Simulation summary

AM05 gives NaCl-type CdSe (+1.5% axial strain along [001] at fixed cross-section) an electronic density of states near the Fermi level (within about 0.2 eV) of 0.312 states/eV per atom, an average band velocity magnitude at EF of 4.035 10⁵ m/s, an E_strain of 1.317 meV atom⁻¹ and a uniaxial stress (tension positive) of 1.535 GPa.